Simulation summary

| formula | space group | theory | enthalpy of formation [eV atom⁻¹] |
|---|---|---|---|
| Na2ZnSiO4 | Pc, no. 7 | r2SCAN+rVV10 | -2.37 |